First-principles data

optB88-vdW//rev-vdW-DF2 gives (CH3)2NNH2 on Ru(0001) in the presence of preadsorbed Cp (1.9 × 10¹⁴ cm⁻²) (slab cell with a surface area of 1.59 nm²) (remark: the same calculation in rev-vdW-DF2 missed its lab check on clean surfaces; the clean surface's cell may differ in width) a change in adsorption energy from the clean surface (positive if weaker) of 0.49 eV.
r2SCAN+rVV10//rev-vdW-DF2 predicts that Sc(N(CH3)2)3 adsorbed on Al/Sc-terminated Al3Sc(111) precovered with 5.4 C2H5 per nm² (2.03 nm² cell) (remark: the same calculation in rev-vdW-DF2 missed its lab check on clean surfaces; it binds differently on the clean surface) has a change in adsorption energy from the clean surface (positive if weaker) of 1.90 eV.
r2SCAN+rVV10//rev-vdW-DF2 gives Rh(EtCp)(cod) adsorbed on Rh(211) precovered with 7.9 NH per nm² (1.78 nm² cell, cod: 1,5-cyclooctadiene) (remark: the same calculation in rev-vdW-DF2 missed its lab check on clean surfaces; an adsorbate's ring lies on the surface, and has nearly left its metal; an adsorbed state may be short-lived; the slab's lower magnetic state isn't used; it binds differently on the clean surface) a change in adsorption energy from the clean surface (positive if weaker) of 2.64 eV.
optB88-vdW//rev-vdW-DF2 gives COOH/Ir(211) with 1.6 acac nm⁻² preadsorbed (1.82 nm² cell, acac: acetylacetonate) (remark: the same calculation in rev-vdW-DF2 missed its lab check on clean surfaces; the layer has a lower arrangement that the search missed; the search may have missed a lower arrangement of the layer; the clean surface's cell may differ in width) a change in adsorption energy from the clean surface (positive if weaker) of -0.11 eV.
r2SCAN+rVV10//rev-vdW-DF2 gives HCHO adsorbed on Mo(110) precovered with 2.3 (Cp) per nm² (1.75 nm² cell) (remark: the same calculation in rev-vdW-DF2 missed its lab check on clean surfaces; the clean surface's cell may differ in width) a change in adsorption energy from the clean surface (positive if weaker) of 0.02 eV.
rev-vdW-DF2 gives SiH3SiHSiH3 on EtCp-covered Ni/Si-terminated NiSi(111) (1.9 EtCp per nm²) (slab cell with a surface area of 1.54 nm²) (remark: this method missed its lab check on clean surfaces; the clean surface's cell may differ in width) a change in adsorption energy from the clean surface (positive if weaker) of -0.02 eV.